First-principles data

When an O atom (bonded to 3 In and 2 Zn; to 2 In and 2 Zn without the defect; 2.80 Å from the defect) at an O vacancy holding one H (charge +1; as H on metal; the missing O was bonded to 3 In and 1 Zn; nearest metals Zn at 1.6 Å, In at 2.1 Å, In at 2.6 Å, Zn at 3.0 Å and In at 3.0 Å) in a-InGaZnO (In:Ga:Zn = 5:1:3) is calculated with DFT (r2SCAN) (remark: such values missed their lab check; a learned potential made the glass), the oxygen-17 quadrupolar coupling C_Q is -1.69 MHz and the quadrupole asymmetry parameter η is 0.45.
We ran r2SCAN+rVV10 on O-deficient, Ca-doped monoclinic HfO2 (P21/c), 6.25% of cation sites holding Ca and 3.12% of O sites empty for charge neutrality (Hf30Ca2O62 SQS supercell, one configuration, matched to the polar phase's (001) plane at +2% biaxial strain, own lowest-energy orientation) (remark: not checked against measurements) and found that its direction-averaged clamped-strain static permittivity is 16.9, its clamped out-of-plane static permittivity, with the long and twofold axes both in the film plane is 18.8, its direction-averaged optical permittivity is 4.44, its smallest principal value of εr^S (static) is 14.7, its second-largest principal static permittivity at constant strain is 17.2 and its largest eigenvalue of the static dielectric tensor at fixed strain is 18.9.